CCSD(T)//PBE0-D3(BJ) run on gas-phase reaction Ti(SiH3)4 → Ti(SiH3)3 + SiH3 (remark: not checked against measurements; a species has a lower, rearranged form) finished: BDE at 298 K = 175.2 kJ mol⁻¹
ωB97M(2)//PBE0-D3(BJ) run on gas-phase reaction Mg(thd)2 → Mg(thd) + thd, thd: 2,2,6,6-tetramethyl-3,5-heptanedionato (remark: not checked against measurements) finished: BDE at 298 K = 526.6 kJ mol⁻¹
PBE0-D3(BJ) run on the gas-phase reaction CoCp(CO)(CNMe) → CoCp(CO) + CNMe, CNMe: methyl isocyanide (remark: this method missed its lab check) finished: BDE at 298 K = 132.6 kJ mol⁻¹, ΔS of reaction at T = 298 K and p = 1 bar = 151 J/(mol K)
ωB97M(2)//PBE0-D3(BJ) run on the gas-phase reaction Rh(dmap)3 → Rh(dmap)2 + dmap, dmap: 1-dimethylamino-2-propoxo (remark: not checked against measurements) finished: BDE at 298 K = 223.6 kJ mol⁻¹
ωB97M(2)//PBE0-D3(BJ) run on gas-phase reaction BH → B + H (remark: not checked against measurements) finished: BDE at 298 K = 343.2 kJ mol⁻¹
ωB97M-V//PBE0-D3(BJ) run on gas-phase reaction TaH2 → TaH + H (remark: not checked against measurements; spin-orbit coupling is treated only roughly; a ground state's spin is unsure) finished: BDE at 298 K = 294.0 kJ mol⁻¹, reaction Gibbs energy, ΔrG, at T = 298 K and p = 1 bar = 268 kJ mol⁻¹, reaction Gibbs energy, ΔrG, at T = 500 K and p = 1 bar = 250 kJ mol⁻¹, reaction Gibbs energy, ΔrG, at T = 700 K and p = 1 bar = 231 kJ mol⁻¹
ωB97M-V//PBE0-D3(BJ) run on the gas-phase reaction Mn(iPr-amd)2 → Mn(iPr-amd) + iPr-amd, iPr-amd: N,N'-diisopropylacetamidinato (remark: not checked against measurements) finished: BDE at 298 K = 404.5 kJ mol⁻¹, reaction Gibbs energy, ΔrG, at T = 298 K and p = 1 bar = 345 kJ mol⁻¹, reaction Gibbs energy, ΔrG, at T = 500 K and p = 1 bar = 300 kJ mol⁻¹, reaction Gibbs energy, ΔrG, at T = 700 K and p = 1 bar = 256 kJ mol⁻¹
ωB97M-V//PBE0-D3(BJ) run on gas-phase reaction RhCp(cod) → Rh(cod) + Cp, cod: 1,5-cyclooctadiene (remark: not checked against measurements; unsure, as CCSD(T) disagrees) finished: BDE at 298 K = 388.5 kJ mol⁻¹, reaction Gibbs energy, ΔrG, at T = 298 K and p = 1 bar = 327 kJ mol⁻¹, reaction Gibbs energy, ΔrG, at T = 500 K and p = 1 bar = 284 kJ mol⁻¹, reaction Gibbs energy, ΔrG, at T = 700 K and p = 1 bar = 242 kJ mol⁻¹
ωB97M-V//PBE0-D3(BJ) run on the gas-phase reaction GaMe2Br → GaMeBr + Me (remark: not checked against measurements) finished: BDE at 298 K = 310.8 kJ mol⁻¹, reaction Gibbs energy, ΔrG, at T = 298 K and p = 1 bar = 264 kJ mol⁻¹, reaction Gibbs energy, ΔrG, at T = 500 K and p = 1 bar = 231 kJ mol⁻¹, reaction Gibbs energy, ΔrG, at T = 700 K and p = 1 bar = 198 kJ mol⁻¹
r2SCAN-D4//PBE0-D3(BJ) run on the gas-phase reaction GaMe2(OSiH3) → GaMe(OSiH3) + Me (remark: not checked against measurements) finished: BDE at 298 K = 288.4 kJ mol⁻¹
ωB97M-V//PBE0-D3(BJ) run on gas-phase reaction InCl(OH)2 → In(OH)2 + Cl (remark: not checked against measurements) finished: BDE at 298 K = 370.9 kJ mol⁻¹, reaction Gibbs energy, ΔrG, at T = 298 K and p = 1 bar = 332 kJ mol⁻¹, reaction Gibbs energy, ΔrG, at T = 500 K and p = 1 bar = 305 kJ mol⁻¹, reaction Gibbs energy, ΔrG, at T = 700 K and p = 1 bar = 277 kJ mol⁻¹
ωB97M(2)//PBE0-D3(BJ) run on the gas-phase reaction PCl2(NEt2) → PCl2 + NEt2 (remark: not checked against measurements) finished: BDE at 298 K = 310.1 kJ mol⁻¹